[LAK on r2SCAN geometries] amorphous InGaZnO4 of low density (4.75 g/cm³), Ga atom (neighbours O at 1.81, 1.89 and 1.97 Å; H at 1.53 Å; nearest metal In at 3.09 Å; 1.53 Å from the defect) at interstitial H (charge -1; as H on metal; nearest metals Ga at 1.5 Å, Ga at 3.2 Å and In at 4.0 Å) (remark: such values missed their lab check; a learned potential made the glass; usually not the lowest form at this charge): quadrupole coupling C_Q of ⁷¹Ga = -37.1 MHz, field-gradient asymmetry η = 0.73
[HSE06 on r2SCAN geometries] amorphous oxide of In and Zn in the atomic ratio 1:1, O atom (bonded to 2 In and 2 Zn at 1.95 to 2.19 Å), undefected host, quenched structure no. 4 (remark: such values missed their lab check; a learned potential made the glass): quadrupole coupling C_Q of ¹⁷O = -2.89 MHz